Calculated properties

Calculations on VSnSe₄ in P3̄m1, No. 164 with PET-OMat-S (machine-learned potential) (remark: doubtful: it includes the strain energy of another functional's geometry) yield a formation energy of -0.41 eV/atom.
With GGA-PBE, we obtain for Ag₃In in Cmmm, No. 65 a formation energy of 0.07 eV/atom.
With PET-MAD-S 1.6 (machine-learned potential), we obtain for Ti₄AlSi₃ in I4/mmm, No. 139 a formation energy of -0.53 eV/atom.
With GGA-PBEsol, we obtain for Ge₃S₂Se in P3̄m1, No. 164 a formation energy of -0.26 eV/atom.
Calculations on Nb2Re2S5Se3 in P3m1 with PBE+D3(BJ) yield a formation energy of -0.67 eV/atom.
Calculations on Heusler Ni₂MnSb in Fm3̄m, No. 225 with PET-OMat-S (machine-learned potential) yield a formation energy of -0.13 eV/atom.
With WC, we obtain for SbGaS₂Te in Imm2, No. 44 (remark: doubtful: it includes the strain energy of another functional's geometry) a formation energy of -0.16 eV/atom.
With PET-OMat-S (machine-learned potential), we obtain for Zn₄TeSe₃ in P4̄3m, No. 215 a formation energy of -0.64 eV/atom.